## reaction Ru(C6H6)(chd)* → Ru(cyclo[CH2CHCHCHCHCH])(C6H6)* + H* on Al-terminated RuAl(100) precovered with 14.9 Al per nm², 1.61 nm² cell, chd: 1,3-cyclohexadiene
optB88-vdW//rev-vdW-DF2 results
remark: the same calculation in rev-vdW-DF2 missed its lab check on clean surfaces' barriers; the barrier may be too high, as the path starts above the reactants' lowest state; the layer is metastable; the barrier may be too low, as DFT didn't follow the whole path
forward activation barrier from the adsorbed reactant: 0.90 eV
energy of the activated complex relative to the reactant in the gas phase: -0.07 eV
ΔETS relative to the clean surface (gas-phase reference for both): -0.12 eV

## gaseous MoCpH(CO), name: carbonyl(cyclopentadienyl)hydridomolybdenum
G0W0@ωB97X-D3(BJ)//ωB97X-D3(BJ) results
remark: not checked against measurements
binding energy of occupied level 13, counted from the highest, with levels of like energy grouped: 27.2 eV
binding energy of occupied level 14, counted from the highest, with levels of like energy grouped: 32.6 eV